Simulation summary

Task: estimate the DFT-r2SCAN result for BiPd2Mg (P4/mmm, No. 123).
Answer: interband ε2 (0.5 eV) 47, interband ε2 (0.75 eV) 48, interband ε2 (1 eV) 37, interband ε2 (1.25 eV) 27, interband ε2 (1.5 eV) 24 and interband ε2 (2 eV) 21

Q: What does DFT-HSE06 give for FeP4O11 (P-1, No. 2)?
A: The computed least direct gap is 3.96 eV.

Task: estimate the DFT-r2SCAN result for RhNiCoNb (Pmmm, No. 47).
Answer: unscreened plasma energy of free electrons 3.76 eV, least unscreened plasma energy over polarisations 3.42 eV, lowest plasmon 9.49 eV, sunlight absorbed by an opaque piece 37 %, daylight through a 10 nm film 8 % and width of hyperbolic range 0.00 eV

Task: estimate the DFT-r2SCAN result for LaCeY2N4 (P2/m).
Answer: resistivity times mean free path along worst axis 51.0 ×10⁻¹⁶ Ω m²